{"compound": "ordered Cd0.25Mg0.75S", "space_group": "Pmm2", "method": "LDA", "calculated energy gap [eV]": 2.32}
{"compound": "BiSr4Te2Br", "space_group": "I4/mmm", "method": "GAM", "remark": "without LO-TO splitting", "highest Γ-point phonon frequency [cm^-1]": 112}